Calculated properties

According to GGA-PBEsol, a cubic aluminum phosphide(110) slab (7.7 Å thick film) has an electron affinity χ of 4.49 eV.
At the PBE+D3(BJ) level, an atomically thin sheet of In₂SeS (P3̄m1) (thickness of 2 layers) shows an ionisation energy of 5.78 eV.
At the PET-OMAD-S (machine-learned potential) level, PdAu₂AgCu₂Sn₂ (Pm) shows a formation energy per atom of -0.14 eV per atom.
According to GGA-PBEsol, Cs4As3Cl3 (Cm) has a formation energy per atom of -1.08 eV per atom.
According to HSE06@PBE, an atomically thin sheet of SnSeS (P1) (thickness 1 layer) (remark: doubtful) has an electron affinity χ of 5.05 eV.
According to PBE0, SnPtS₂Te₂ (Cm) has a computed largest spacing between adjacent energy levels near the Fermi level of 0.565 eV and a computed energy separation between the highest filled and lowest empty states of 0.565 eV.
According to r²SCAN, a (111)-oriented surface of cubic potassium hexabromoplatinate(IV) (5.8 Å thick film) has an ionisation energy of 6.57 eV.
According to PET-OMAD-S (machine-learned potential), neutral Bᵢ in TaSi₂ (tantalum disilicide) (Fddd) (Ta-rich limit, 36-atom supercell) has an energy of formation of 2.37 eV.
According to GGA-PBE, the (001) surface of rock-salt LiCl (Fm-3m) (12.7 Å film) (remark: doubtful: it includes the strain energy of another functional's geometry) has an E_surf of 0.10 J/m2.
At the r²SCAN level, a CrB-type ZrNi(001) slab (12.2 Å thick film) shows a computed E_gap of 0.00 eV. In the lab, bulk ZrNi (CrB type, Cmcm) shows a band gap of 0 eV (a metal, no gap).
At the GGA-PBE level, D019 MgCd₃ (P6₃/mmc) shows a lattice parameter a of 6.285 Å and a unit-cell parameter c of 5.121 Å. Experiment gives MgCd3 (P63/mmc) a = 6.234, c = 5.045 Å (D0_19).
At the GGA-PBEsol level, a Ga₃P₂As(112̄0) slab (P3m1) (5.8 Å thick film) shows an E_surf of 0.84 J/m2.
According to GGA-PBE, P_O (site 3 of 3) in BaSrTi₂O₆ (BST50) (Amm2) (16.7% P-doped) has a lattice parameter a of 8.783 Å, a unit-cell edge length b of 5.868 Å, a unit-cell parameter c of 5.963 Å, a mean dopant-site bond length (CN = 2) of 2.557 Å and a change in cell volume per atom of 19.07 %.
According to GGA-PBE, Nb substituting for Ti in rutile TiO2 (P42/mnm) (1 in 8) has a computed largest spacing between adjacent energy levels near the Fermi level of 1.990 eV and a computed energy separation between the highest filled and lowest empty states of 0.000 eV. Experimentally, undoped TiO2 (rutile, P42/mnm) has a band gap of 3.0 eV.
According to GGA-PBEsol, the (11-20) surface of InAlPAs (P3m1) (6.1 Å film) has an electron affinity χ of 4.45 eV.
At the LDA level, a theta-alumina(100) slab (C2/m) (22.7 Å thick film) shows an electron affinity χ of 2.60 eV. Experiment gives Al2O3 (phase not stated) an electron affinity of 1.92 eV.